PtSe2Te2Ti in Pm was studied in rev-vdW-DF2, where its density of states within about 0.4 eV of the Fermi level equals 0.271 states/eV per atom.
A neutral vacant hafnium site (site 1 of 2) in Hf3O8Zr in Amm2 (pure-element reservoirs, 24-atom supercell) was studied in DFT (LDA) (remark: doubtful: it includes the strain energy of another functional's geometry), where its formation energy equals 17.77 eV.